First-principles data

Crystal  Space group  Theory  Result
Y₂HgS₄  P1̄, #2  r²SCAN+rVV10  E_f -1.75 eV/atom
ThP₂  P2₁/m, #11  r²SCAN+rVV10  total magnetic moment per atom 0.00 μB per atom